Compound	Symmetry	Case	Method	Bader charge of P (ground state) [e]	Change in the Bader charge of P (from the perfect crystal) [e]
zinc-blende GaP	F-43m	Cd on Ga's site next to interstitial H, charge 0, atom: P with 3 Ga at 2.33 to 2.34 Å and 1 Cd at 2.44 Å, 2.4 Å from the defect	r2SCAN	-0.81	-0.01